Formula; Space group; Method; Remark; Result
monoclinic rhenium nitride ReN2; No. 14; DFT (r2SCAN); -; "ε1 at 633 nm 25; imaginary part of the dielectric function at 633 nm 11"
triclinic strontium cobalt oxide Sr12Co10O27; No. 1; r2SCAN+U shifted to the HSE06 gap; -; "RI (long-wavelength limit) 2.08; optical dielectric constant 4.32; real refractive index (589 nm) 2.18; long-wavelength birefringence 0.235; birefringence Δn at 589 nm 0.299; direct absorption edge (α = 1 μm⁻¹) 2.55 eV"
tetragonal intermetallic YSc2Zr2; No. 127; DFT (r2SCAN); -; "Y 4d partial density of states at the Fermi level per eV per Y atom 0.56; Sc 3d partial density of states at the Fermi level per eV per Sc atom 0.79; Zr 4d partial density of states at the Fermi level per eV per Zr atom 0.84"
Th2Co7; P63/mmc; DFT (r2SCAN); -; "mean Bader charge on thorium atoms 1.39 e; mean Bader charge on cobalt atoms -0.40 e"
orthorhombic yttrium zinc selenide Y2ZnSe; No. 63; DFT (r2SCAN); metallic, and in good metals electrons carry most of the heat; "bulk-to-shear modulus ratio 1.73; speed of sound (longitudinal) 4.83 km/s; transverse elastic wave velocity vt 2.76 km/s; Debye velocity 3.07 km/s; θ_Debye 318 K; minimum lattice thermal conductivity 0.70 W m-1 K-1"
tetragonal intermetallic Mo2Pt9Zn; No. 123; DFT (r2SCAN); -; "Mo 4d orbital occupancy per atom 5.1; mean energy of the filled molybdenum 4d states measured from the Fermi level -3.49 eV; Pt 5d orbital occupancy per atom 8.9; mean energy of the filled platinum 5d states measured from the Fermi level -3.90 eV; Zn 3d orbital occupancy per atom 10; mean energy of the filled zinc 3d states measured from the Fermi level -7.39 eV"
rhombohedral intermetallic ScHfZr2; No. 160; DFT (r2SCAN); -; volume per atom 23 Å³/atom
tetragonal calcium scandium molybdenum oxide CaScMo2O8; No. 82; hybrid DFT (HSE06); -; maximum absolute local magnetic moment on Mo (atomic-sphere integration) 0.45 μ_B
Ge(N2H6)F6·H2O; Pnma; hybrid DFT (HSE06); -; "computed minimum direct band gap 8.20 eV; computed Eg (with SOC) 8.17 eV"
orthorhombic Ca2MgAsP; No. 36; GW (G0W0 from r2SCAN); -; "computed minimum direct band gap 2.77 eV; QP renormalization factor Z_VBM 0.76; QP weight at the CBM 0.78; computed Eg (with SOC) 2.56 eV; computed smallest direct gap including spin–orbit coupling (SOC) 2.72 eV"
monoclinic silver gold germanide Ag2Au2Ge; No. 12; DFT (r2SCAN); -; "imaginary part of the interband dielectric function at 3 eV 9.6; imaginary part of the interband dielectric function at 5 eV 5.2"
tetragonal intermetallic La2NiAl10; No. 139; DFT (r2SCAN); -; "reflectance at a wavelength of 450 nm 57 %; reflectance at a wavelength of 550 nm 60 %; reflectance at a wavelength of 633 nm 62 %; reflectance at a wavelength of 650 nm 62 %"
tetragonal intermetallic YPtAg2; No. 139; DFT (r2SCAN); -; "EFG tensor eigenvalue Vzz for Y 2.96 ×10²¹ V/m²; (Vxx − Vyy)/Vzz at the Y site 0.00; EFG tensor eigenvalue Vzz for Ag -0.80 ×10²¹ V/m²; (Vxx − Vyy)/Vzz at the Ag site 0.00"
tetragonal chromium rhodium oxide CrRh2O6; No. 136; DFT (r2SCAN); -; "Cr 3d partial density of states at the Fermi level per eV per Cr atom 0.23; Rh 4d partial density of states at the Fermi level per eV per Rh atom 0.42; O 2p partial density of states at the Fermi level per eV per O atom 0.17"
BaLa4Se5; C2/m; r2SCAN+rVV10; -; "reflectance at a wavelength of 450 nm 9 %; reflectance at a wavelength of 550 nm 22 %; reflectance at a wavelength of 633 nm 19 %; reflectance at a wavelength of 650 nm 21 %"
monoclinic barium indium tin arsenide Ba2In2Sn2As; No. 12; DFT (r2SCAN); -; (ρλ)_max (worst transport axis) 336 ×10⁻¹⁶ Ω m²
orthorhombic barium gold plutonium telluride BaAuPuTe3; No. 63; r2SCAN+rVV10; -; "EFG tensor eigenvalue Vzz for Ba -2.17 ×10²¹ V/m²; (Vxx − Vyy)/Vzz at the Ba site 0.00; magnitude of the Ba quadrupole coupling constant 12.4 MHz; position of the highest-frequency peak in the barium NQR spectrum 6.20 MHz"
triclinic C12H12CdI2N6; No. 2; r2SCAN+rVV10; -; "Cd 4d orbital occupancy per atom 10; occupied Cd 4d band centre relative to the VBM -7.67 eV; C 2p orbital occupancy per atom 2.5; occupied C 2p band centre relative to the VBM -5.55 eV; N 2p orbital occupancy per atom 3.3; occupied N 2p band centre relative to the VBM -4.35 eV"
orthorhombic MgSiP2; No. 33; r2SCAN+SOC; -; "SOC-induced valence-band spin splitting 0.00 meV; linear spin-splitting coefficient for holes 0.06 eV Å; magnitude of the conduction-band spin splitting 0.00 meV"
ScHf5; P-62m; DFT (r2SCAN); -; average interband contribution to Im(ε) in the 800–2500 nm range 33
Ca2MnNi3Ge4; P-4m2; DFT (r2SCAN); -; "EFG tensor eigenvalue Vzz for Ca 1.05 ×10²¹ V/m²; (Vxx − Vyy)/Vzz at the Ca site 0.36; magnitude of the Ca quadrupole coupling constant 1.03 MHz; position of the highest-frequency peak in the calcium NQR spectrum 0.218 MHz; EFG tensor eigenvalue Vzz for Mn -0.80 ×10²¹ V/m²; (Vxx − Vyy)/Vzz at the Mn site 0.85"
monoclinic rubidium silver thorium telluride Rb2Ag2ThTe4; No. 12; r2SCAN+rVV10; -; formation energy from the elements -1.1 eV/atom
orthorhombic intermetallic TaPt5; No. 65; DFT (r2SCAN); -; "ε1 at 633 nm 5.8; imaginary part of the dielectric function at 633 nm 38"
orthorhombic sodium manganese sulfide Na5MnS4; No. 59; DFT (r2SCAN); -; "mean Bader charge on sodium atoms 0.84 e; mean Bader charge on manganese atoms 1.27 e; mean Bader charge on sulfur atoms -1.37 e"